Calculated properties

PET-OMat-S (machine-learned potential) run on cubic V4NbTa (No. 216) finished: ΔEf = -0.09 eV atom⁻¹
MS-PBEl run on tetragonal Ru2BaSb2 (No. 139) finished: ΔEf = -0.45 eV atom⁻¹
r²SCAN+D4 run on cubic Zn2Si (No. 225) finished: ΔEf = 0.11 eV atom⁻¹
r²SCAN+SOC run on trigonal Cu3LiSSe (No. 156) finished: ΔEf = -0.38 eV atom⁻¹
HSE06 run on GaAl3As3Sb (Amm2) finished: ΔEf = -0.47 eV atom⁻¹
BEEF-vdW run on cubic ZnMg3Si2 (No. 224) finished: ΔEf = -0.06 eV atom⁻¹
LDA run on hexagonal LaBa (No. 187) finished: ΔEf = 0.19 eV atom⁻¹
WC run on monoclinic Ca2SiO4 (No. 15) (remark: doubtful: it includes the strain energy of another functional's geometry) finished: ΔEf = -3.06 eV atom⁻¹; vs experiment: Ca2SiO4 (phase not stated): formation enthalpy = -3.4165 eV/atom (single crystal, 298 K)
PET-OMat-S (machine-learned potential) run on MgCd5Se2Te4 (P3m1) finished: ΔEf = -0.57 eV atom⁻¹
RPA@r²SCAN run on rhombohedral CdCaPH (No. 166) finished: ΔEf = -0.64 eV atom⁻¹
PET-OMat-S (machine-learned potential) run on tetragonal Ca2KRbSb2 (No. 99) finished: ΔEf = -0.80 eV atom⁻¹
r²SCAN run on SnSi6C (Pm) finished: ΔEf = 0.25 eV atom⁻¹
PET-OMat-S+D3(BJ) (machine-learned potential) run on orthorhombic Au4Ca4AsP3 (No. 44) finished: ΔEf = -0.91 eV atom⁻¹
PBEsol run on tetragonal Cd5OTe4 (No. 119) finished: ΔEf = -0.43 eV atom⁻¹
r²SCAN run on rhombohedral Al3Ga3Ag2 (No. 155) finished: ΔEf = 0.12 eV atom⁻¹
MS-B86bl run on monoclinic SnHfS2Se2 (No. 12) (remark: doubtful: it includes the strain energy of another functional's geometry) finished: ΔEf = -0.82 eV atom⁻¹